Calculated properties

According to r²SCAN+rVV10 with HSE06 band edges, I-42d AgGaSe2(101) on R-3m CuRhO2(01-12) has a valence band offset (AgGaSe$_{2}$ relative to CuRhO$_{2}$) of 0.07 eV and a conduction band offset (AgGaSe$_{2}$ relative to CuRhO$_{2}$) of -0.83 eV. According to r²SCAN+rVV10 with HSE06 band edges, CsH(111) covered by GeSe(100) has a valence band offset (GeSe relative to CsH) of -0.90 eV and a conduction band offset (GeSe relative to CsH) of -2.79 eV. According to r²SCAN+rVV10 with HSE06 band edges, P63mc GaN(10-10) on P3221 SiO2(10-10) has a valence band offset (GaN relative to SiO$_{2}$) of 1.84 eV and a conduction band offset (GaN relative to SiO$_{2}$) of -2.82 eV. Experimentally, the interface of GaN with SiO2 has a valence band offset of 2 eV (GaN's edge is the higher, plasma oxidation of Si, XPS) and a conduction band offset of 3.6 eV (SiO2's edge is the higher, MBE film, in situ XPS/UPS). At the r²SCAN+rVV10 level, AlP(110) covered by AlGaAs$_{2}$(100) [zincblende (110)] (remark: not checked against measurements) shows a valence band offset (AlGaAs$_{2}$ relative to AlP) of 0.84 eV and a conduction band offset (AlGaAs$_{2}$ relative to AlP) of 0.33 eV. According to HSE06, GaP(100) covered by ZnSiAs$_{2}$(100), coincidence cell 2 (remark: not checked against measurements) has a valence band offset (ZnSiAs$_{2}$ relative to GaP) of 0.35 eV and a conduction band offset (ZnSiAs$_{2}$ relative to GaP) of -0.17 eV. According to r²SCAN+rVV10 with HSE06 band edges, TiNiSn(110) covered by SrP(10$\bar{1}$0) has a valence band offset (SrP relative to TiNiSn) of -0.42 eV and a conduction band offset (SrP relative to TiNiSn) of 0.13 eV. At the r²SCAN+rVV10 with HSE06 band edges level, P63/mmc InSe(0001) on Immm CsO(011) shows a valence band offset (InSe relative to CsO) of -0.78 eV and a conduction band offset (InSe relative to CsO) of -2.89 eV. At the r²SCAN+rVV10 with HSE06 band edges level, hexagonal MoS$_{2}$(0001) covered by PbF$_{2}$(111) shows a valence band offset (PbF$_{2}$ relative to MoS$_{2}$) of -1.57 eV. At the r²SCAN+rVV10 with HSE06 band edges level, CdCN$_{2}$(01$\bar{1}$2) covered by Ba$_{3}$W$_{2}$O$_{9}$(01$\bar{1}$2) shows a valence band offset (Ba$_{3}$W$_{2}$O$_{9}$ relative to CdCN$_{2}$) of -1.93 eV and a conduction band offset (Ba$_{3}$W$_{2}$O$_{9}$ relative to CdCN$_{2}$) of -0.61 eV. At the r²SCAN+rVV10 with HSE06 band edges level, Fm-3m MgSe(100) on P21/c LaTaO4(100) shows a valence band offset (MgSe relative to LaTaO$_{4}$) of 2.97 eV and a conduction band offset (MgSe relative to LaTaO$_{4}$) of 0.50 eV. At the r²SCAN+rVV10 with HSE06 band edges level, hexagonal CdS(0001)A covered by PbS(111) (remark: this method missed its lab check) shows a valence band offset (PbS relative to CdS) of 1.63 eV and a conduction band offset (PbS relative to CdS) of -0.12 eV. According to r²SCAN+rVV10 with dielectric-dependent hybrid r²SCAN band edges, P-4m2 InGaSb2(100) [zincblende (110)] on P-4m2 CdZnTe2(112) [zincblende (110)], fit 4 (remark: not checked against measurements) has a valence band offset (InGaSb$_{2}$ relative to CdZnTe$_{2}$) of 0.93 eV and a conduction band offset (InGaSb$_{2}$ relative to CdZnTe$_{2}$) of -0.82 eV. At the r²SCAN+rVV10 with HSE06 band edges level, InGaAs$_{2}$(001) [zincblende (100)] covered by BaTe$_{3}$(001) shows a valence band offset (BaTe$_{3}$ relative to InGaAs$_{2}$) of 0.28 eV and a conduction band offset (BaTe$_{3}$ relative to InGaAs$_{2}$) of 1.11 eV. According to r²SCAN+rVV10 with HSE06 band edges, ZnGeAs$_{2}$(110) covered by GaP(110) (remark: not checked against measurements) has a valence band offset (GaP relative to ZnGeAs$_{2}$) of -0.63 eV and a conduction band offset (GaP relative to ZnGeAs$_{2}$) of 0.56 eV. According to r²SCAN+rVV10 with HSE06 band edges, Zn$_{2}$PN$_{3}$(100) covered by MgV$_{2}$O$_{6}$(001) has a valence band offset (MgV$_{2}$O$_{6}$ relative to Zn$_{2}$PN$_{3}$) of -2.32 eV and a conduction band offset (MgV$_{2}$O$_{6}$ relative to Zn$_{2}$PN$_{3}$) of -2.55 eV. According to r²SCAN+rVV10 with HSE06 band edges, In$_{4}$Sn$_{3}$O$_{12}$(001) covered by CdAs$_{2}$(100) has a valence band offset (CdAs$_{2}$ relative to In$_{4}$Sn$_{3}$O$_{12}$) of 2.74 eV and a conduction band offset (CdAs$_{2}$ relative to In$_{4}$Sn$_{3}$O$_{12}$) of 0.87 eV. According to HSE06, MgSiAs$_{2}$(110) covered by CuAlSe$_{2}$(110) (remark: this method missed its lab check) has a valence band offset (CuAlSe$_{2}$ relative to MgSiAs$_{2}$) of -0.14 eV and a conduction band offset (CuAlSe$_{2}$ relative to MgSiAs$_{2}$) of 0.41 eV. At the r²SCAN+rVV10 with HSE06 band edges level, Lu$_{2}$O$_{3}$(100) covered by NaHF$_{2}$(01$\bar{1}$2) shows a valence band offset (NaHF$_{2}$ relative to Lu$_{2}$O$_{3}$) of -4.11 eV and a conduction band offset (NaHF$_{2}$ relative to Lu$_{2}$O$_{3}$) of -0.41 eV. At the r²SCAN+rVV10 with HSE06 band edges level, ZnF$_{2}$(100) covered by ZnSnO$_{3}$(11$\bar{2}$0) shows a valence band offset (ZnSnO$_{3}$ relative to ZnF$_{2}$) of 1.18 eV and a conduction band offset (ZnSnO$_{3}$ relative to ZnF$_{2}$) of -1.83 eV. According to r²SCAN+rVV10 with HSE06 band edges, Cmcm InBr(010) on F-43m GaSb(110) has a valence band offset (InBr relative to GaSb) of -0.46 eV and a conduction band offset (InBr relative to GaSb) of 0.23 eV. According to r²SCAN+rVV10 with HSE06 band edges, cubic CdS(110) covered by CuBr(110) (remark: not checked against measurements) has a valence band offset (CuBr relative to CdS) of 0.96 eV and a conduction band offset (CuBr relative to CdS) of 1.04 eV. At the r²SCAN+rVV10 with HSE06 band edges level, P4/nmm SnO(001) on I-42m Cu2CdSnS4(001) shows a valence band offset (SnO relative to Cu$_{2}$CdSnS$_{4}$) of 0.89 eV and a conduction band offset (SnO relative to Cu$_{2}$CdSnS$_{4}$) of 0.06 eV. At the r²SCAN+rVV10 with HSE06 band edges level, Ca$_{2}$Al$_{2}$O$_{5}$(010) covered by t-ZrO$_{2}$(100) shows a valence band offset (ZrO$_{2}$ relative to Ca$_{2}$Al$_{2}$O$_{5}$) of -0.49 eV and a conduction band offset (ZrO$_{2}$ relative to Ca$_{2}$Al$_{2}$O$_{5}$) of -0.09 eV. At the r²SCAN+rVV10 with HSE06 band edges level, KHgF$_{3}$(110) covered by NdAlO$_{3}$(10$\bar{1}$4) (remark: 4f levels left out) shows a valence band offset (NdAlO$_{3}$ relative to KHgF$_{3}$) of 0.75 eV and a conduction band offset (NdAlO$_{3}$ relative to KHgF$_{3}$) of 4.26 eV.